Computed values

| Formula | Space group | Theory | Volume per atom [Å^3/atom] |
|---|---|---|---|
| Sc2Nb2Fe2SiGe3 | Cm | r2SCAN | 15.8 |